First-principles data

With TASK, we obtain for V_Ga near the interface of pseudomorphic Al0.5Ga0.5N on GaN(0001) (GaN side of interface 2, the N-face (000-1) of GaN facing Al0.5Ga0.5N, 4.2 Å in, 4 N neighbours) (remark: one site in one model; one charge is only metastable; the defect moves or rebonds away from this site; the same calculation in HSE06 missed its lab check) a transition level above valence band of GaN (+4/+3) of -0.41 eV.
Calculations on H_i near the Al2SiO5/GaN(0001) interface (Al2SiO5/GaN(000-1) (N face) interface 2, 0.3 Å into the GaN, 1 N bonded at q = +1, 1 Si bonded at q = -1) with HISS (remark: one site in one model; a metastable level in HSE06; the H stays a proton, with its electrons on the stack's own atoms; the same calculation in HSE06 missed its lab check) yield a transition level above valence band of GaN (+1/0) of 4.01 eV and a transition level above valence band of GaN (0/-1) of 2.79 eV.
Calculations on an N vacancy with added 2 F near the interface of SiO2 on GaN(1-100) (0.5 Å into the GaN from interface 1) with hybrid DFT (HSE06) (remark: one site in one model; one charge is only metastable; this method missed its lab check) yield a transition level above valence band of GaN (+1/0) of 3.36 eV.
Calculations on a Ga dangling bond (backed by three N) with added SH near the interface of Si3N4 on the polar faces of GaN (0.6 Å into the GaN from interface 1, the Ga face, (0001), of GaN against Si3N4) with TASK (remark: one site in one model; a metastable level in HSE06; the glass itself may hold the carrier; a lower structure may be missing; a nearby site is lower; a lower state of another sort isn't counted; the same calculation in HSE06 missed its lab check) yield a transition level above valence band of GaN (+1/0) of 0.39 eV.